{"compound": "Ir diffusion along the coincidence interface of Rh(111) with Ti-terminated TiN(111)", "system": "matched at 16:13 surface cells, rotated by 13.9°, TiN strained by -0.4% and -0.4%", "method": "RPBE", "remark": "the same calculation in r2SCAN missed its lab check; an idealized interface; metastable, as the host can rebuild around the defect", "energy of the Ir–vacancy pair on the Rh lattice sites above the Ir ground-state configuration there [eV]": 1.33}